{"compound": "clean Co(0001) surface", "system": "surface Co atom (bonded to 9 Co, and to O and Cl of the adsorbate; 0.2 Å above the adsorbate-free surface's top heavy atom) beside intact adsorbed MoOCl4, adsorbate coverage of 1.19 per nm²", "method": "r2SCAN+rVV10", "remark": "at best metastable, as a reacted form is lower", "Co-Co bond length (min) [Å]": 2.43, "maximum bond distance r_max(Co–Co) [Å]": 2.55, "substrate–adsorbate bond distance d(Co–O) [Å]": 2.06, "substrate–adsorbate bond distance d(Co–Cl) [Å]": 2.47}